Computed values

PbGe (space group No. 156) was studied in r2SCAN meta-GGA, where its volumetric mass density equals 7.678 g/cm3, its mean distance to the closest neighbouring atom equals 2.655 Å, its lattice parameter a equals 3.871 Å, its unit-cell parameter c equals 13.99 Å and its average distance from the Pb site to its 4 nearest neighbors equals 3.303 Å. Within HSE06 hybrid DFT, ErCsS₂ (space group No. 166) (+2.4% biaxial strain in the (0001) plane) is found to have a total magnetic moment per atom of 0.75 μB per atom. Within DFT (PBEsol), Ga₂LiRbS₄ (space group No. 82) (+1% biaxial strain in the (100) plane) is found to have a volume of 23.5 Å³/atom. Within HSE06 hybrid DFT, B2 CoGa (space group Pm-3m) (+2.25% shear strain between [001] and [110]) is found to have a theoretical bandgap of 0.00 eV. ThSrBr₆ (space group No. 148) (on the lattice of SrThCl6) was studied in HSE06 hybrid DFT, where its theoretical direct band gap equals 5.482 eV. Within DFT (PBEsol), Cd₃MnSe₄ (space group No. 111) (on the lattice of MnHg3Se4) is found to have a total magnetic moment per atom of 0.00 μB per atom. Within optB86b-vdW, Ni2S (space group Cmcm) (on the lattice of Ni2Se) is found to have a theoretical bandgap of 0.00 eV. YCaSi₂ (space group No. 38) was studied in PET-OMAD-S (machine-learned potential), where its B0 equals 71 GPa.